Task: estimate the r2SCAN+rVV10 result for tetragonal (P42/nmc) Hf0.75Zr0.25O2 (stress-free, one quasi-random Hf24Zr8O64 cell).
Answer: average AIM (Bader) charge of Hf 2.74 e, average AIM (Bader) charge of Zr 2.70 e and average AIM (Bader) charge of O -1.36 e

Q: What does r2SCAN+rVV10//rev-vdW-DF2 give for the step in which adsorbed CH3CH(CH)NCHCNC(CH2)CH2 and adsorbed O react to give adsorbed CH3CH(C)NCHCNC(CH2)CH2 and adsorbed OH on Ni(111) (remark: the same calculation in rev-vdW-DF2 missed its lab check; its magnetic state may differ from rev-vdW-DF2's)?
A: The ΔE‡ from the separately adsorbed reactants is 1.45 eV.

Q: What does scalar-relativistic MP2 give for a free pair of neutral hydrogen and tellurium atoms (lowest electronic state found, relative to the separate atoms) (remark: not checked against measurements)?
A: The V(r = 0.05 Å) is 9689.3 eV, the V(r = 0.07 Å) is 6046.8 eV, the V(r = 0.1 Å) is 3509.1 eV, the V(r = 0.125 Å) is 2426.9 eV, the V(r = 0.15 Å) is 1772.1 eV and the V(r = 0.2 Å) is 1058.7 eV.

Q: What does PBE0-D3(BJ)//ωB97X-D3(BJ) give for the gas-phase dissociative electron attachment e⁻ + Ti(NEtMe) → Ti + NEtMe⁻ (remark: not checked against measurements; a ground state's spin is unsure)?
A: The thermodynamic threshold energy at 0 K is 2.59 eV.

Q: What does ωB97X-D3(BJ) give for gaseous Ru(CO)⁺ (quartet, cation of: carbonylruthenium)?
A: The ω_harm (mode 1 of 4, numbered by increasing wavenumber) is 332 cm^-1, the ω_harm (mode 2 of 4, numbered by increasing wavenumber) is 334 cm^-1, the ω_harm (mode 3 of 4, numbered by increasing wavenumber) is 398 cm^-1 and the ω_harm (mode 4 of 4, numbered by increasing wavenumber) is 2268 cm^-1.

Q: What does GGA-PBEsol give for Al at the Σ9 (111)/(-1-15)[1-10] asymmetric tilt grain boundary in fcc Cu (one solute atom per 1.00 nm²) (remark: only its sign in r2SCAN was checked against measurements)?
A: The solute-induced change in the work of separation per solute atom in the Rice-Wang model, lowest-energy site on either fracture surface (negative = embrittling) is 0.01 eV.

Q: What does PBEsol ΔSCF on HSE06 geometries give for an N atom (bonded to 1 Si at 1.71 Å and 3 Al at 1.85 to 1.98 Å; 0.6 Å into the amorphous Al2O3 from the interface) in a stack of bilayer of a-Al2O3 on top of a-Si3N4 (remark: atoms' shifts narrowly missed their lab check; one small model of the interface; the band offset between the layers probably has the wrong sign)?
A: The N 1s BE shift (reference: mean peak position inside the amorphous Si3N4 film) is -0.02 eV, the initial-state component of the nitrogen 1s chemical shift from the mean peak position inside the amorphous Si3N4 is -0.02 eV and the final-state contribution to the N 1s core-level shift relative to the mean line inside the amorphous Si3N4 is 0.00 eV.

Task: estimate the PBE0-D3(BJ) result for the gas-phase reaction SnH3Me → SnH2Me + H.
Answer: Sn-H bond length to the leaving ligand in the reactant 1.711 Å, Wiberg-Mayer bond order to the leaving group (total) 0.95, relaxed force constant (1/compliance constant) of the scissile bond 217 N/m, q_Bader(leaving ligand) in the reactant -0.36 e and electronic dissociation energy with fragments kept at their geometries in the reactant 323 kJ mol⁻¹

Task: estimate the CCSD(T)//PBE0-D3(BJ) result for the gas-phase reaction ZrCl3 → ZrCl2 + Cl (remark: not checked against measurements; a ground state's spin is unsure).
Answer: molar enthalpy of reaction at 298 K 510.2 kJ mol⁻¹

Q: What does r²SCAN give for an O atom (bonded to 2 In, 1 Ga and 1 Zn at 1.89 to 2.18 Å) in amorphous InGaZnO4 (cooled at 270 K/ps) (defect-free, quenched sample 2) (remark: such values missed their lab check; a learned potential made the glass)?
A: The ¹⁷O quadrupolar coupling constant C_Q is 2.40 MHz and the η_Q is 0.39.

Q: What does CCSD(T)//ωB97X-D3(BJ) give for gaseous Ru(NMe2) (name: (dimethylamido)ruthenium) (remark: not checked against measurements)?
A: The EA (vertical) is 0.78 eV, the adiabatic electron affinity is 0.81 eV and the vertical photodetachment energy of the anion is 0.81 eV.

Task: estimate the r2SCAN+rVV10 result for Mg/Hf co-substituted wurtzite GaN with cation-site fractions of 16.7% Mg and 16.7% Hf ((0001) film at -2% biaxial strain, one quasi-random Ga32Mg8Hf8N48 cell) (remark: not checked against measurements).
Answer: piezoelectrically stiffened longitudinal sound velocity along the c axis 6.88 km s⁻¹